First-principles data

Compound, Symmetry, Method, Local magnetic moment on Pu [μ_B]
Rb3PuF7, Cm, r2SCAN+U, 3.54